DFT results

Q: What does r2SCAN+rVV10 with HSE06 band edges give for Y on Mo's site in 2H-MoTe2 (P63/mmc) (remark: a charge may not be stable; less sure for a partly filled d or f shell; this method missed its lab check)?
A: The ε(2-/3-) − Ev is 1.07 eV and the Ec − ε(2-/3-) is 0.11 eV.

Q: What does DD-RSH-CAM give for an As_Nb center in B-Nb2O5 (C2/c)?
A: The ε(0/2-) − Ev is 3.50 eV and the Ec − ε(0/2-) is 1.47 eV.

Q: What does HSE06 give for an As_B center in zinc-blende BP (F-43m)?
A: The ε(2+/+) − Ev is 1.00 eV, the Ec − ε(2+/+) is 0.96 eV, the ε(+/0) − Ev is 1.47 eV and the donor ionization energy (+/0) is 0.49 eV.

Task: estimate the HSE06 result for a Hg_Hf center in monoclinic HfO2 (total spin moment of 1 μB in the -1 charge state and 0 μB in the -2 charge state).
Answer: ε(-/2-) − Ev 1.43 eV and Ec − ε(-/2-) 4.29 eV

Q: What does HSE06 give for a Se_O center in alpha-quartz SiO2 (P3_221) (total magnetization (μB): 2 for q = +2, 1 for q = +1, metastable minimum for q = +2)?
A: The ε(2+/+) − Ev is 1.00 eV and the Ec − ε(2+/+) is 6.82 eV.

Q: What does r2SCAN with HSE06 band edges give for Zr on Si's site in α-Si3N4 (P31c) (on the 6c site with 4 N neighbours at a mean 1.74 Å) (remark: less sure for a partly filled d or f shell; an unsure finite-size correction; the carriers may be the host's own; a charge may not be stable; the host's gap may be too narrow)?
A: The ε(-/3-) − Ev is 5.64 eV and the Ec − ε(-/3-) is 0.50 eV.

Q: What does HSE06 give for an adatom of S on free-standing monolayer GeS (puckered) (remark: such values missed their lab check)?
A: The acceptor ionization energy (0/-) is 2.24 eV, the Ec − ε(0/-) is 0.22 eV and the (0/-1) charge transition level relative to the vacuum level is -3.35 eV.

Q: What does dielectric-dependent range-separated hybrid r2SCAN give for C on S's site in free-standing monolayer 1T-ZrS2 (remark: one charge is never the lowest in HSE06 (negative U); such values missed their lab check)?
A: The ε(-/2-) − Ev is 1.47 eV, the Ec − ε(-/2-) is 1.38 eV and the (-1/-2) charge transition level relative to the vacuum level is -6.03 eV.

Task: estimate the DD-RSH-CAM result for a Cr_i center in ZrO2 (P4_2/nmc) (remark: a lower state may be missing; less sure for a partly filled d or f shell; this method missed its lab check).
Answer: ε(4+/3+) − Ev 1.90 eV, Ec − ε(4+/3+) 4.77 eV, ε(3+/2+) − Ev 4.88 eV, Ec − ε(3+/2+) 1.79 eV, ε(2+/+) − Ev 5.33 eV and Ec − ε(2+/+) 1.34 eV

Task: estimate the HSE06 result for an Y_Hf center in HfZrO4 (Pc) (total magnetization (μB): 2 for q = +1, 1 for q = 0, metastable minimum for q = 0) (remark: the same atoms are lower as another defect; the host itself traps this carrier about as well).
Answer: ε(+/0) − Ev 0.54 eV and donor ionization energy (+/0) 5.08 eV

Task: estimate the HSE06 result for a F_i center in hexagonal La2O3 (P-3m1) (remark: a lower state may be missing; r2SCAN misplaces the host's 4f levels; a charge may not be stable; the host's gap may be too narrow; the guest may have taken a host atom's site; this method missed its lab check).
Answer: ε(3+/2+) − Ev 0.13 eV and Ec − ε(3+/2+) 5.15 eV

Q: What does HSE06 + a hydrogenic model with r2SCAN's band mass give for a S_P center in zinc-blende AlP (remark: this method missed its lab check)?
A: The ε(+/0) − Ev is 2.23 eV and the donor ionization energy (+/0) is 0.05 eV.

Q: What does G₀W₀@r2SCAN + r2SCAN relaxation energies give for a Pt_i center in cubic diamond (C) (remark: a lower state may be missing; spin-orbit coupling matters here, and is left out; less sure for a partly filled d or f shell; an unsure finite-size correction; the host's gap may be too narrow; not converged with the cell's size; not checked against measurements)?
A: The ε(2+/+) − Ev is 0.77 eV.

Q: What does G₀W₀@r2SCAN + r2SCAN+rVV10 relaxation energies give for a B_S center in wurtzite CdS (P6_3mc) (remark: not converged with the cell's size; not checked against measurements)?
A: The ε(3+/+) − Ev is 0.94 eV.

Task: estimate the HSE06 result for a Nb_Si center in zinc-blende GeSi (F-43m) (remark: less sure for a partly filled d or f shell; a charge may not be stable).
Answer: ε(+/0) − Ev 0.05 eV and donor ionization energy (+/0) 1.05 eV

Q: What does HSE06 give for Si on Se's site in free-standing monolayer 2H-MoSe2 (remark: depends on the cell's size; such values missed their lab check)?
A: The ε(+/0) − Ev is -0.19 eV, the donor ionization energy (+/0) is 2.16 eV and the (+1/0) charge transition level relative to the vacuum level is -5.91 eV.

Task: estimate the HSE06 result for Nb on Ti's site in tetragonal PbTiO3 (P4mm) (remark: a less sure level; may be too deep; less sure for a partly filled d or f shell; the host's gap is unsure; this method missed its lab check).
Answer: ε(+/0) − Ev 2.81 eV and donor ionization energy (+/0) 0.33 eV

Task: estimate the r2SCAN result for the (Ga_Si–Ga_Si) defect complex in Si (ground-state configuration in each charge state).
Answer: acceptor ionization energy (0/-) 0.28 eV, pressure coefficient of ε(0/-1) − EV -11 meV/GPa and pressure coefficient of the energy separation from the (0/-1) level up to the CBM -7 meV/GPa

Q: What does r2SCAN give for interstitial O in amorphous In-Ga-Zn oxide (In:Ga:Zn = 2:1:1) (at a site where it rests at charge 0 as a peroxide ion, with O bonded to In at 2.18 Å, Ga at 2.19 Å, In at 2.24 Å, and O bonded to In at 2.11 Å) (remark: a learned potential made the glass; not checked against measurements, and a related check on crystals missed; one site in one model)?
A: The ε(0/2-) − Ev is 0.59 eV.

Task: estimate the dielectric-dependent range-separated hybrid r2SCAN result for free-standing 1T-HfS2 monolayer with Te at the S site (remark: depends on the cell's size; one charge is never the lowest in HSE06 (negative U); a charge is only barely stable; such values missed their lab check).
Answer: ε(+/0) − Ev 0.57 eV, donor ionization energy (+/0) 2.48 eV and (+1/0) charge transition level relative to the vacuum level -6.92 eV

Q: What does r2SCAN with HSE06 band edges + a polaron self-interaction correction give for a Zn_i center in rhombohedral LiNbO3 (R3c) (remark: a lower state may be missing; the host's gap is unsure; the guest may have taken a host atom's site)?
A: The ε(2+/+) − Ev is 4.42 eV and the Ec − ε(2+/+) is 0.61 eV.

Task: estimate the HSE06 result for Ru on Si's site in 4H-SiC (P63mc) (in its lowest form at each charge) (remark: not checked against measurements).
Answer: ε(+/0) − Ev 0.70 eV, pressure coefficient of ε(+1/0) − EV 5 meV/GPa and pressure coefficient of the energy separation from the (+1/0) level up to the CBM -2 meV/GPa

Task: estimate the dielectric-dependent range-separated hybrid r2SCAN result for an adatom of Al on free-standing monolayer InSe (remark: a shallow level, mostly set by the cell's size; depends on the cell's size; the same atoms are lower as another defect; such values missed their lab check).
Answer: ε(+/0) − Ev 2.45 eV, donor ionization energy (+/0) 0.73 eV and (+1/0) charge transition level relative to the vacuum level -4.50 eV

Task: estimate the DD-r2SCAN result for a Fe_In center in bixbyite In2O3 (ground-state configuration in each charge state) (remark: not checked against measurements).
Answer: ε(+/0) − Ev 0.98 eV, pressure coefficient of ε(+1/0) − EV 6 meV/GPa and pressure coefficient of the energy separation from the (+1/0) level up to the CBM 30 meV/GPa